Calculated properties

[DFT (r2SCAN)] cubic Ag3PO4, (211) surface plane: specific surface energy = 0.56 J/m^2
[DFT (r2SCAN)] Zn4CuPt3 (I4/mmm), (114) surface plane: workfunction = 4.92 eV
[DFT (r2SCAN)] rock-salt LiCl (Fm-3m): formation enthalpy = -2.07 eV/atom [experiment: formation enthalpy -97.7 kcal/mol (single crystal, 298 K)]
[DFT (r2SCAN)] CrAl3 (I4/mmm): current spin polarization (I_maj − I_min)/(I_maj + I_min) = 0.00 %, minimum plasma frequency over all directions = 3.18 eV, largest principal value of the plasma frequency tensor = 4.85 eV, resistivity–mean free path product = 17.2 10⁻¹⁶ Ω m², ρλ figure of merit along the optimum axis = 14.1 10⁻¹⁶ Ω m², resistivity × electron MFP, worst axis = 30.1 10⁻¹⁶ Ω m²